Calculated properties

formula  symmetry  case  method  remark  formation energy [eV]
monoclinic caesium dihydrogen phosphate  No. 11  V(H)^0 center (1-fold site), 32-site supercell, all Δμ = 0 relative to the elemental phases  DFT (PBEsol)  -  3.2
BaCaAl4  Pmmm  neutral Al interstitial, 24-atom cell, from the pure elements  DFT (PBEsol)  doubtful: it includes the strain energy of another functional's geometry  -0.1
BiTlSeTe  No. 160  Te(Se)^0 center, 28-site supercell, all Δμ = 0 relative to the elemental phases  PET-MAD-S 1.6 (machine-learned potential)  -  0.3
MnP-type PdGe  Pnma  neutral Ge vacancy, 32-atom cell, Ge-rich  r2SCAN meta-GGA  -  1.2
TiHf3S4Se4  No. 156  V(Se)^0 center (site 1 of 4), 48-site supercell, all Δμ = 0 relative to the elemental phases  MACE-MPA-0+D3(BJ) (machine-learned potential)  -  3.2
ordered CdSe0.2Te0.8  No. 8  V(Cd)^0 center (site 3 of 5), 30-site supercell, all Δμ = 0 relative to the elemental phases  DFT-LDA  -  2.7
ordered Mg0.5Zn0.5O  No. 156  Mg(i)^0 center, in-plane strain: +2% biaxial, plane: (0001), cell size: 36 atoms, μi = μi(pure element)  PET-OMat-S (machine-learned potential)  -  2.5
K2TaNbO6  Pm  neutral O vacancy (site 2 of 5), 30-atom cell, from the pure elements  DFT (PBEsol)  -  5.4
ZnCd4Se4Te  No. 8  V(Cd)^0 center (site 1 of 4), 30-site supercell, all Δμ = 0 relative to the elemental phases  DFT (PBE)  -  2.1
Ta5ZrC6  No. 164  C(i)^0 center, 36-site supercell, all Δμ = 0 relative to the elemental phases  DFT (PBE)  -  4.5
zirconium disulphide (ZrS2)  -  V(S)^0 center in a sheet, -0.75% in-plane biaxial strain, 36-atom supercell, S-rich conditions  MACE-MPA-0 (machine-learned potential)  -  2.1
HfZrNi2Al2  P-62m  neutral Ni vacancy (site 3 of 3), 36-atom cell, from the pure elements  DFT (PBEsol)  -  1.8